Formula  Symmetry  Case  Functional  Average bond length from N to its 6 closest atoms [Å]  Average bond length from C to its 6 closest atoms [Å]
HfZrCN  Pm  2 + 2 superlattice  DFT-PBEsol  2.296  2.292
monoclinic Nb₄Ta₂C₃N₃  Pc, monoclinic  (2+2) SL  DFT-PBE  2.254  2.251